Simulation summary

## LiScGeO$_4$ (space group Pnma, #62)
derived from HSE06, and from the study of self-trapping (r²SCAN, with the carrier's self-interaction removed), with any spin-orbit correction results
calculated bandgap with any SOC correction, minus the depth of the hole polaron level: 3.92 eV

## delafossite LaCuO2 (space group R-3m)
derived from HSE06, and from the study of self-trapping (r²SCAN, with the carrier's self-interaction removed), with any spin-orbit correction results
calculated bandgap with any SOC correction, minus the depth of the hole polaron level: 2.82 eV

## calcium tungsten oxide (space group P2/c, #13)
derived from HSE06, and from the study of self-trapping (r²SCAN, with the carrier's self-interaction removed), with any spin-orbit correction results
calculated bandgap with any SOC correction, minus the depth of the hole polaron level: 2.91 eV

## scheelite strontium tungstate
derived from HSE06, and from the study of self-trapping (r²SCAN, with the carrier's self-interaction removed), with any spin-orbit correction results
calculated bandgap with any SOC correction, minus the depth of the hole polaron level: 4.35 eV

## Li2CaGeO4 (space group I-42m)
derived from HSE06, and from the study of self-trapping (r²SCAN, with the carrier's self-interaction removed), with any spin-orbit correction results
calculated bandgap with any SOC correction, minus the depth of the hole polaron level: 4.08 eV

## copper(I) tetracyanoborate (space group P-43m, #215)
derived from HSE06, and from the study of self-trapping (r²SCAN+rVV10, with the carrier's self-interaction removed), with any spin-orbit correction results
calculated bandgap with any SOC correction, minus the depth of the hole polaron level: 3.99 eV

## Cs$_2$SiB$_4$O$_9$ (space group C2, #5)
derived from HSE06, and from the study of self-trapping (r²SCAN, with the carrier's self-interaction removed), with any spin-orbit correction results
calculated bandgap with any SOC correction, minus the depth of the hole polaron level: 3.67 eV

## Cs3(SeH)Se (space group P21/c)
derived from HSE06, and from the study of self-trapping (r²SCAN+rVV10, with the carrier's self-interaction removed), with any spin-orbit correction results
calculated bandgap with any SOC correction, minus the depth of the hole polaron level: 1.60 eV

## Sr$_3$B$_2$S$_6$ (space group C2/c, #15)
derived from HSE06, and from the study of self-trapping (r²SCAN, with the carrier's self-interaction removed), with any spin-orbit correction results
calculated bandgap with any SOC correction, minus the depth of the hole polaron level: 2.33 eV

## Li$_2$SnSiS$_4$ (space group I-42m, #121)
derived from HSE06, and from the study of self-trapping (r²SCAN, with the carrier's self-interaction removed), with any spin-orbit correction results
calculated bandgap with any SOC correction, minus the depth of the hole polaron level: 1.18 eV

## wollastonite (calcium metasilicate) (space group P-1, #2)
derived from HSE06, and from the study of self-trapping (r²SCAN, with the carrier's self-interaction removed), with any spin-orbit correction results
calculated bandgap with any SOC correction, minus the depth of the hole polaron level: 4.09 eV

## Rb3PS4 (space group Pnma)
derived from HSE06, and from the study of self-trapping (r²SCAN+rVV10, with the carrier's self-interaction removed), with any spin-orbit correction results
calculated bandgap with any SOC correction, minus the depth of the hole polaron level: 2.68 eV

## C$_6$H$_6$ON$_2$S$_2$ (space group P2$_1$/c, #14)
derived from HSE06, and from the study of self-trapping (r²SCAN+rVV10, with the carrier's self-interaction removed), with any spin-orbit correction results
calculated bandgap with any SOC correction, minus the depth of the hole polaron level: 1.78 eV

## La2Si3O9 (space group P63/m)
derived from HSE06, and from the study of self-trapping (r²SCAN, with the carrier's self-interaction removed), with any spin-orbit correction results
calculated bandgap with any SOC correction, minus the depth of the hole polaron level: 4.04 eV

## Zn2GaO2N (space group Cmc21)
derived from HSE06, and from the study of self-trapping (r²SCAN, with the carrier's self-interaction removed), with any spin-orbit correction results
calculated bandgap with any SOC correction, minus the depth of the hole polaron level: 2.15 eV

## La(CN$_2$)Cl (space group P2$_1$/m, #11)
derived from HSE06, and from the study of self-trapping (r²SCAN+rVV10, with the carrier's self-interaction removed), with any spin-orbit correction results
calculated bandgap with any SOC correction, minus the depth of the hole polaron level: 3.59 eV

## titanium tin oxide (Ti$_2$SnO$_6$) (space group P-31m, #162)
derived from HSE06, and from the study of self-trapping (r²SCAN, with the carrier's self-interaction removed), with any spin-orbit correction results
calculated bandgap with any SOC correction, minus the depth of the hole polaron level: 1.96 eV

## HoAlO3 (space group Pnma)
derived from HSE06, and from the study of self-trapping (r²SCAN, with the carrier's self-interaction removed), with any spin-orbit correction results
remark: 4f levels left out
calculated bandgap with any SOC correction, minus the depth of the hole polaron level: 6.12 eV

## ordered inverse spinel magnesium orthotitanate
derived from HSE06, and from the study of self-trapping (r²SCAN, with the carrier's self-interaction removed), with any spin-orbit correction results
calculated bandgap with any SOC correction, minus the depth of the hole polaron level: 2.99 eV

## gallium aluminum nitride (GaAl$_2$N$_3$) (space group Cm, #8)
derived from HSE06, and from the study of self-trapping (r²SCAN, with the carrier's self-interaction removed), with any spin-orbit correction results
calculated bandgap with any SOC correction, minus the depth of the hole polaron level: 4.00 eV

## cubic yttria (space group Ia-3, #206)
derived from HSE06, and from the study of self-trapping (r²SCAN, with the carrier's self-interaction removed), with any spin-orbit correction results
calculated bandgap with any SOC correction, minus the depth of the hole polaron level: 4.12 eV

## C$_6$O$_3$N$_6$ (space group P6$_3$/m, #176)
derived from HSE06, and from the study of self-trapping (r²SCAN+rVV10, with the carrier's self-interaction removed), with any spin-orbit correction results
calculated bandgap with any SOC correction, minus the depth of the hole polaron level: 4.01 eV

## niobium vanadium oxide (NbV$_3$O$_{10}$) (space group P-4m2, #115)
derived from HSE06, and from the study of self-trapping (r²SCAN+rVV10, with the carrier's self-interaction removed), with any spin-orbit correction results
calculated bandgap with any SOC correction, minus the depth of the hole polaron level: 1.28 eV

## erbium selenite (space group P-1, #2)
derived from HSE06, and from the study of self-trapping (r²SCAN, with the carrier's self-interaction removed), with any spin-orbit correction results
remark: 4f levels left out
calculated bandgap with any SOC correction, minus the depth of the hole polaron level: 3.27 eV

## ordered Ge$_{0.5}$Si$_{0.5}$O$_2$ (space group I-4, #82)
derived from HSE06, and from the study of self-trapping (r²SCAN, with the carrier's self-interaction removed), with any spin-orbit correction results
calculated bandgap with any SOC correction, minus the depth of the hole polaron level: 4.43 eV

## yttrium bismuth oxide (YBi$_3$O$_6$) (space group R-3, #148)
derived from HSE06, and from the study of self-trapping (r²SCAN, with the carrier's self-interaction removed), with any spin-orbit correction results
calculated bandgap with any SOC correction, minus the depth of the hole polaron level: 1.84 eV

## orthorhombic NaTaO3 (space group Pnma)
derived from HSE06, and from the study of self-trapping (r²SCAN, with the carrier's self-interaction removed), with any spin-orbit correction results
calculated bandgap with any SOC correction, minus the depth of the hole polaron level: 2.32 eV

## CuMg2AlS4 (space group I-42m)
derived from HSE06, and from the study of self-trapping (r²SCAN, with the carrier's self-interaction removed), with any spin-orbit correction results
calculated bandgap with any SOC correction, minus the depth of the hole polaron level: 3.07 eV

## cerium hafnium oxide (CeHf$_3$O$_8$) (space group P1, #1)
derived from HSE06, and from the study of self-trapping (r²SCAN, with the carrier's self-interaction removed), with any spin-orbit correction results
calculated bandgap with any SOC correction, minus the depth of the hole polaron level: 2.06 eV

## Mg$_4$Sb$_2$O$_9$ (space group P-3c1, #165)
derived from HSE06, and from the study of self-trapping (r²SCAN, with the carrier's self-interaction removed), with any spin-orbit correction results
calculated bandgap with any SOC correction, minus the depth of the hole polaron level: 2.99 eV

## PbCuAsO$_4$ (space group P-1, #2)
derived from HSE06, and from the study of self-trapping (r²SCAN+rVV10, with the carrier's self-interaction removed), with any spin-orbit correction results
calculated bandgap with any SOC correction, minus the depth of the hole polaron level: 2.12 eV

## K$_3$Ge(OH)S$_3$·H$_2$O (space group P-1, #2)
derived from HSE06, and from the study of self-trapping (r²SCAN+rVV10, with the carrier's self-interaction removed), with any spin-orbit correction results
calculated bandgap with any SOC correction, minus the depth of the hole polaron level: 2.70 eV